First-principles data

Cr2O3 [R-3c] was studied in r2SCAN+U, where its m*_DOS (electrons) equals 9.2 m_e, its electron effective density of states (Nc) at room temperature equals 7e+20 cm⁻³, its E(next same-spin CB) − E(lowest CB) equals 0.11 eV, its hole mass equals 5.3 m_e, its m*_DOS,h equals 18 m_e and its effective density of states in the valence band at room temperature equals 1.9e+21 cm⁻³.
Within DFT (r2SCAN), Zr2V3Rh [R-3m, No. 166] is found to have a N(EF) of 0.48 per eV per atom.
Within r2SCAN+rVV10, C10H24GaN3 [P-1, No. 2] is found to have an atomic volume of 7.9 Å³/atom.
Sc5AsSe5 [C2/m, No. 12] was studied in DFT (r2SCAN), where its second-order elastic constant C11 equals 143 GPa, its second-order elastic constant C12 equals 28.3 GPa, its second-order elastic constant C13 equals 42.0 GPa, its second-order elastic constant C22 equals 184 GPa, its second-order elastic constant C23 equals 28.3 GPa and its second-order elastic constant C33 equals 149 GPa.
Ti5NbRh6 [Immm, No. 71] was studied in DFT (r2SCAN), where its second-order elastic constant C11 equals 300 GPa, its second-order elastic constant C12 equals 145 GPa, its second-order elastic constant C13 equals 180 GPa, its second-order elastic constant C22 equals 344 GPa, its second-order elastic constant C23 equals 163 GPa and its second-order elastic constant C33 equals 286 GPa.
Mg2Au3In [P4/mmm] was studied in DFT (r2SCAN), where its Fermi-level DOS projected onto Au 5d orbitals (per eV per Au atom) equals 0.055, its Fermi-level DOS projected onto In 5s orbitals (per eV per In atom) equals 0.19 and its Fermi-level DOS projected onto In 5p orbitals (per eV per In atom) equals 0.33.
Fe2P2O7·2H2O [P21/c, No. 14] was studied in r2SCAN+U, where its magnetic moment equals 0.00 Bohr magnetons per atom.
Within r2SCAN + SOC, Mg2AsH [P21/m, No. 11] is found to have a VB spin splitting of 0.00 meV, a valence-band spin-splitting strength αv of 0.00 eV Å, a conduction-band spin splitting of 0.00 meV and a coefficient α of the linear-in-k spin splitting in the conduction band of 0.00 eV Å.
Within r2SCAN+rVV10, Rb3YSc2Se6 [C2/m, No. 12] is found to have a ⟨q_Bader⟩(Rb) of 0.78 e, a ⟨q_Bader⟩(Y) of 1.97 e, a ⟨q_Bader⟩(Sc) of 1.83 e and a ⟨q_Bader⟩(Se) of -1.33 e.
Within r2SCAN+U shifted to the HSE06 gap, Li5Ni3Mn2O10 [P-1, No. 2] is found to have a n∞ of 2.67, a high-frequency dielectric constant ε∞ of 7.13, a long-wavelength refractive-index anisotropy of 0.975, a birefringence at a wavelength of 589 nm of 1.716, a photon energy at which the direct absorption coefficient reaches 1 μm⁻¹ of 1.67 eV and a computed excess of the optical onset over the energy gap of 0.02 eV.
Within DFT (r2SCAN), Sc3N2S [P63/mmc] is found to have a plasma energy of 3.48 eV, a root-mean-square Fermi velocity of 5.35 ×10⁵ m/s, a ρλ of 21.8 ×10⁻¹⁶ Ω m², a ħω_p,min of 0.71 eV, a maximum plasma frequency of 4.23 eV and a ρλ along the most favorable axis of 14.8 ×10⁻¹⁶ Ω m².
Within r2SCAN+rVV10, C10H12Cl4MnN2 [P-1, No. 2] is found to have a C 2p electron count per atom (filled states) of 2.6, a C 2p-band center vs. VBM (occupied states) of -5.50 eV, a Cl 3p electron count per atom (filled states) of 5.7 and a Cl 3p-band center vs. VBM (occupied states) of -2.17 eV.
CsRb2Cu2Cl6 [C2/m, No. 12] was studied in r2SCAN+U+rVV10, where its magnetic moment equals 0.09 Bohr magnetons per atom.
GaSn2Bi [P4/mmm, No. 123] was studied in r2SCAN+rVV10, where its N(EF) equals 0.42 per eV per atom.
Within r2SCAN+rVV10, C2H6KN4O4P [Fdd2, No. 43] is found to have a shear modulus G of 14.7 GPa, a Young's modulus of elasticity of 38.4 GPa, a negative ratio of transverse to axial strain of 0.30, a volumetric mass density of 2.08 g/cc, a bulk modulus B of 31.7 GPa and an AU of 1.3.
Within DFT (r2SCAN), LaY2ScS4 [P2/m] is found to have a 450 nm reflectance of 26 %, a 550 nm reflectance of 53 %, a 633 nm reflectance of 76 % and a 650 nm reflectance of 78 %.
Within r2SCAN shifted to the HSE06 gap, Ac2SeSF2 [P-3m1, No. 164] is found to have a photon energy at which the direct absorption coefficient reaches 1 μm⁻¹ of 3.25 eV, a computed excess of the optical onset over the energy gap of 0.09 eV, a photon energy at which the direct absorption coefficient reaches 10 μm⁻¹ of 4.45 eV, an absorption coefficient at 589 nm from direct transitions of 0.00 per μm and an ideal solar cell efficiency for a 0.5 μm thick absorber with direct absorption only of 2.4 %.
CrRu3 [P63/mmc, No. 194] was studied in DFT (r2SCAN), where its ratio of absorption cross-section to particle volume for a small sphere suspended in water at wavelengths of 400 to 700 nm equals 5.5 μm²/μm³ and its ratio of absorption cross-section to particle volume for a small sphere suspended in water at wavelengths of 700 to 1350 nm equals 3.0 μm²/μm³.
Ti4Fe [I4/mmm, No. 139] was studied in DFT (r2SCAN), where its N(EF) equals 0.86 per eV per atom.
Ba2NiUS5 [Cmc21, No. 36] was studied in r2SCAN+rVV10, where its atomic volume equals 25.5 Å³/atom.
CeNdN2 [R-3m, No. 166] was studied in DFT (r2SCAN), where its M_tot (excl. Nd 4f) equals 0.00 μB per formula unit.
Within DFT (r2SCAN), Ti2Fe3Ge2 [R3m, No. 160] is found to have a computed E_gap of 0.00 eV.
Within DFT (r2SCAN), NbFe3Al2 [C2/m] is found to have a ⟨q_Bader⟩(Nb) of 0.81 e, a ⟨q_Bader⟩(Fe) of -1.16 e and a ⟨q_Bader⟩(Al) of 1.34 e.
Within DFT (r2SCAN), MnCo2Ni5 [Fmm2, No. 42] is found to have a second-order elastic constant C11 of 370 GPa, a second-order elastic constant C12 of 98.8 GPa, a second-order elastic constant C13 of 140 GPa, a second-order elastic constant C22 of 367 GPa, a second-order elastic constant C23 of 120 GPa and a second-order elastic constant C33 of 343 GPa.